Q: What does r2SCAN give for P replacing Si paired with B replacing Si in β-Si3N4 (P6_3/m, no. 176)?
A: The minimum computed energy of the pair at 3.89 Å relative to the pair at its shortest separation (total charge 0) is 0.21 eV.